Calculations on the barium strontium aluminum germanide Ba2Sr3Al5Ge (space group No. 187) with DFT-r2SCAN yield a wavelength of the dip in reflectivity of 440 nm and a reflectance at the dip minimum of 45 %.
With DFT-r2SCAN, we obtain for intermetallic Fe3Rh13 (space group No. 38) a nearest-neighbour bond length d(Fe–Rh) of 2.63 Å.
Calculations on the rubidium calcium vanadium fluoride Rb2CaVF6 (space group No. 225) with r2SCAN+U yield a CBM effective mass of 0.50 m0.
Calculations on the lanthanum bismuth telluride LaBi3Te6 (space group No. 11) with DFT-r2SCAN yield a r2SCAN Eg w/o SOC of 0.91 eV.
With r2SCAN+U, we obtain for the barium lanthanum manganese oxide BaLa7Mn8O24 (space group No. 221) a mean Bader atomic volume of barium of 20.4 Å³, a mean Bader atomic volume of lanthanum of 17.7 Å³, a mean Bader atomic volume of manganese of 7.0 Å³ and a mean Bader atomic volume of oxygen of 11.5 Å³.
Calculations on the potassium thallium chloride K5TlCl6 (space group No. 12) with r2SCAN shifted to the HSE06 gap + SOC yield a zero-frequency electronic refractive index of 1.65, an ion-clamped dielectric constant of 2.72, an index of refraction n for 589 nm light of 1.68, a long-wavelength Δn of 0.000, a double refraction for 589 nm light of 0.001 and a constringence of 32.
With DFT-r2SCAN, we obtain for intermetallic Sr2Pd2Sn (space group No. 15) a 4d-projected local density of states at the Fermi level per eV per strontium atom of 0.51, a 4d-projected local density of states at the Fermi level per eV per palladium atom of 0.34, a 5s-projected local density of states at the Fermi level per eV per tin atom of 0.035 and a 5p-projected local density of states at the Fermi level per eV per tin atom of 1.00.
With DFT-r2SCAN, we obtain for the thallium gallium chromium oxide TlGaCr2O8 (space group No. 164) a nearest-neighbour bond length d(Cr–O) of 1.60 Å, a nearest-neighbour bond length d(Ga–O) of 1.95 Å and a nearest-neighbour bond length d(Tl–O) of 2.96 Å.
With DFT-HSE06, we obtain for the lithium manganese indium bromide LiMnIn2Br5 (space group No. 36) a calculated Eg^dir of 2.69 eV.
Calculations on the manganese titanium sulfide MnTi2S6 (space group No. 12) with r2SCAN+rVV10 yield a CBM effective mass of 0.78 m0.
Calculations on ordered Na0.5Li0.5BaCl3 (space group No. 14) with r2SCAN+rVV10 yield a nearest-neighbour bond length d(Li–Cl) of 2.44 Å, a nearest-neighbour bond length d(Na–Cl) of 2.65 Å and a nearest-neighbour bond length d(Ba–Cl) of 3.07 Å.
Calculations on NaCuSnO3 (space group Pnma) with DFT-r2SCAN yield a mean Bader atomic volume of sodium of 8.9 Å³, a mean Bader atomic volume of copper of 17.6 Å³, a mean Bader atomic volume of tin of 10.4 Å³ and a mean Bader atomic volume of oxygen of 15.0 Å³.